{"formula": "Ir_2/α-cristobalite SiO2(101) with 4.9 single Si–OH groups per nm²", "xc": "r2SCAN+rVV10", "remark": "this method missed its lab check; reactions weren't searched for, so a lower one may exist", "energy of the surface-bond-breaking configuration relative to the lowest-energy intact configuration [eV]": -0.94}